Computed values

[DFT (r2SCAN)] baddeleyite (zirconium dioxide), germanium–tantalum complex (Ge_Zr–Ta_Zr), q = +1: Bader charge of Zr (one atom 4.4 Å from the defect's centre) = 2.67 e